DFT results

Within DFT-PBE, SrCaO2 (space group R-3m) (remark: without LO-TO splitting) is found to have a highest Γ-point phonon frequency of 436 cm-1.
Within DFT (LDA), MnCoPdCu (space group No. 25) is found to have a near-Fermi-level density of states (DOS, window half-width ≈ 0.2 eV) of 0.958 states/eV per atom, a ⟨vF⟩ of 2.557 10⁵ m/s, a spin polarisation near the Fermi level of -58.09 % and a largest local spin magnetic moment μ_spin of 3.335 μB.
Within DFT-PBEsol, In3Ga2Al3P8 (space group No. 8) (-1.5% biaxial strain in the (001) plane) is found to have a hole effective mass (harmonic mean over directions) of 0.251 m_e, a strain-induced change in total energy of 5.064 meV per atom and an average in-plane stress (σxx + σyy)/2 (tensile > 0) of -2.438 GPa.
Within DFT-PBEsol, Y4GaN5 (space group R-3m) is found to have an electron band mass of 0.25 m_e.
Within DFT-PBEsol, NaCuO2 (space group Cmc21) is found to have a formation energy of -0.98 eV atom⁻¹.
In the lab, unstrained KYF4 (phase not stated) shows a density of 3.6 g/cm³. Within DFT-PBEsol, KYF4 (space group No. 166) (-2.4% uniaxial strain along [11-20]) is found to have a c of 20.86 Å, a volumetric mass density of 3.637 g/cc, a ⟨dNN⟩ of 2.277 Å, a shortest Y–neighbor distance in the first coordination shell of 2.141 Å, a largest Y–ligand distance in the first coordination shell of 2.362 Å and an average Poisson strain of 0.770 %.
rutile (TiO2) (-1% uniaxial strain along [001]) was studied in PET-OMAD-S (machine-learned potential), where its strain-induced change in total energy equals 1.223 meV per atom and its uniaxial stress σ (positive in tension) equals -3.732 GPa.
Within SevenNet-l3i5 (machine-learned potential), BaCaHf2O6 (space group No. 123) is found to have a minimum optical phonon frequency ω_min at the Γ point (imaginary modes negative) of -122.9 cm-1.
Within SevenNet-0 (machine-learned potential), O3-KCrS2 (-1.2% biaxial strain in the (0001) plane) is found to have a strain-induced change in total energy of 2.053 meV per atom and an average in-plane stress (σxx + σyy)/2 (tensile > 0) of -1.341 GPa.
Within DFT-PBE, InGaAs2 (space group Cm) is found to have a mean atomic volume of 26.7 Å³/atom.
Within PET-MAD-S 1.6 (machine-learned potential), CuHfF6 (space group No. 2) (remark: doubtful) is found to have a mean atomic volume of 13.5 Å³/atom.
Within DFT-PBE, In2AgSn (space group No. 123) is found to have a mean atomic volume of 24.0 Å³/atom.